DFT results

La₆Ru₂Zn (010) surface (C2/m, no. 12), 5.2 Å slab by PBEsol => work function φ 2.70 eV
PdCu₃ (100) surface (I4/mmm, no. 139), 5.5 Å slab by HISS+SOC (remark: doubtful: it includes the strain energy of another functional's geometry) => surface energy per unit area 1.42 J m⁻²
SrIrRhO₆ (P312, no. 149) by r²SCAN => mass density 6.351 g/cm³, average nearest-neighbor distance 2.008 angstrom, a 5.253 angstrom, length of lattice vector c 5.238 angstrom, avg. distance from Rh to its 6 NNs 1.973 angstrom
RuIr₄ (I4/m, no. 87) by r2SCAN+SOC => calculated band gap E_g 0.00 eV
Sr₂AuGe₃ (Fmmm, no. 69), gallium substituting for germanium (site 2 of 2), 1 of 12 replaced by PBEsol => substitution energy E_sub 0.02 eV
YAg₈Al₄ (C2/m, no. 12), indium substituting for aluminum, 1 of 8 replaced by r²SCAN => mean density of states in a window of roughly ±0.4 eV centred on E_F 0.319 states/eV per atom
Hg₃STe₂ (100) surface (Imm2, no. 44), 11.2 Å slab by r²SCAN => average nearest-neighbor distance 2.629 angstrom, separation of the film's two opposite outermost atomic planes 9.589 angstrom, shortest interatomic contact 2.486 angstrom
Zr4FeAg, (110) film, about 9 Å thick, with Ti for the outermost Zr by HSE06 => calculated band gap E_g 0.00 eV
Sc2TaNbGe2, (001) film, about 15 Å thick, with Zr for the outermost Sc by optB86b-vdW => work function φ 3.13 eV
TiCu₈ (110) surface (I4/mmm, no. 139), 10.9 Å slab by PBEsol => calculated band gap E_g 0.00 eV
LaAl₂C₂ (101̄1) surface (P3̄m1, no. 164), 11.0 Å slab by r²SCAN => surface energy per unit area 1.38 J m⁻²
HfZr₇Au₈In₄ (Amm2, no. 38) by MACE-MPA-0 (machine-learned potential) => V/N 20.8 Å³/atom
Ba₇GaBi₂O₂ (100) surface (I4/mmm, no. 139), 7.9 Å slab by AM05 (remark: doubtful: it includes the strain energy of another functional's geometry) => surface energy per unit area 0.61 J m⁻²
RuAgBi₂O₆ (R3, no. 146), neutral interstitial hydrogen atom, calculated in a cell of 30 atoms by r2SCAN+rVV10 => cell spin magnetic moment 8 Bohr magnetons, highest spin moment of any atom 1.577 Bohr magnetons
Pt₂Pd₉Cu (P4/mmm, no. 123), neutral interstitial nitrogen atom, calculated in a cell of 48 atoms by r2SCAN+SOC => mean density of states in a window of roughly ±0.4 eV centred on E_F 1.286 states/eV per atom
Y₂Ir₄CuP₃ (P4̄m2, no. 115), neutral vacant yttrium site, calculated in a cell of 40 atoms by r²SCAN => mean density of states in a window of roughly ±0.4 eV centred on E_F 0.303 states/eV per atom
alpha-TiCr₂ by HISS => mean density of states in a window of roughly ±0.4 eV centred on E_F 0.360 states/eV per atom
GeSi₁₃ (Cm, no. 8), arsenic substituting for silicon (site 7 of 7), 1 of 65 replaced by HSE06 => calculated maximum gap around the Fermi energy 1.012 eV, calculated gap between the highest occupied and lowest unoccupied levels 0.000 eV
MnFeSi₂ (P4/mmm, no. 123), ruthenium substituting for iron, 1 of 8 replaced by optPBE-vdW => mean density of states in a window of roughly ±0.4 eV centred on E_F 0.717 states/eV per atom
CaLa2CoO6 (R-3), Zr substituting for La, 1 in 8 by r²SCAN => a 5.718 angstrom, length of lattice vector c 13.47 angstrom, doped-site bond distance d_avg, averaged over the 6 nearest neighbours 2.153 angstrom, per-atom volume change ΔV/V_0 -0.102 %
Ru₃Ag₂Cu₂ (P1̄, no. 2) by HSEsol => mean density of states in a window of roughly ±0.4 eV centred on E_F 0.660 states/eV per atom
Mg₂La₂Sb₂N (001) surface (I4/mmm, no. 139), 8.0 Å slab by vdW-DF3-opt2 => work function φ 2.28 eV
Ti₂W (010) surface (P2₁/m, no. 11), 11.2 Å slab by PBEsol => mean density of states in a window of roughly ±0.2 eV centred on E_F 1.331 states/eV per atom
Ga5AlN4As2 (Cm), Sb substituting for N (site 2 of 4), 1 in 12 by SOGGA11 => substitution energy E_sub 0.84 eV
LaSc₂NO₂ (P3̄m1, no. 164), neutral vacant lanthanum site, calculated in a cell of 54 atoms by PBEsol => mean density of states in a window of roughly ±0.4 eV centred on E_F 0.265 states/eV per atom
In4SnTe5 (I4/mmm) by PET-OMAD-S (machine-learned potential) => minimum optical phonon frequency ω_min at the Γ point (imaginary modes negative) 23.96 cm-1
Cs₃H₂F (Immm, no. 71) by HSE06 => V/N 30.8 Å³/atom
Mg2NiCu (Fm-3m), (110) surface, 8.7 Å film by LDA => work function φ 3.55 eV
Ti4AuC2As (P-6m2), (11-20) surface, 6.2 Å film by r2SCAN+SOC => work function φ 3.82 eV
Na (Im-3m), Zr substituting for Na, 1 in 32 by r²SCAN (remark: doubtful) => substitution energy E_sub 3.36 eV
Hf2Pt2AlBi (I-42d) by vdW-DF (remark: doubtful: it includes the strain energy of another functional's geometry) => ΔE_f -0.79 eV per atom
NbCrGaC (112̄0) surface (P6₃mc, no. 186), 7.5 Å slab by PBEsol => work function φ 3.89 eV